{"formula": "GeSb2Te4", "sg": "R3m", "case": "Pb incorporated on the Sb sublattice (site 2 of 2), 1 in 8", "xc": "rev-vdW-DF2", "calculated widest gap near the Fermi level [eV]": 0.215, "calculated gap between filled and empty levels [eV]": 0.000}
{"formula": "Ti3Al", "sg": "P63/mmc", "case": "neutral H interstitial, 24-atom cell, Al-rich", "xc": "GGA-PBE", "remark": "doubtful: it includes the strain energy of another functional's geometry", "formation energy [eV]": -0.62}